Calculated properties

When the etch step (*O)2(*S)SiF + H(g) → (*O)2SiHF + *S• (H• breaking the Si-S back bond, from the Si side; S in place of one of the site's O neighbours) on OH-terminated SiO2(101) (α-cristobalite, single silanols, 4.9 OH nm⁻²) (1.63 nm² cell) is calculated with transition-state theory on rev-vdW-DF2//r2SCAN+rVV10 (remark: r2SCAN+rVV10 missed its lab check on barriers; a lower path may exist; semilocal DFT tends to lower or remove radicals' barriers), the log10 of the reaction rate per free site in s⁻¹ from the gas phase at 1 Torr and 25 °C is 0.1, the log10 of the reaction rate per free site in s⁻¹ from the gas phase at 1 Torr and 250 °C is 2.1 and the log10 of the reaction rate per free site in s⁻¹ from the gas phase at 1 Torr and 600 °C is 3.1.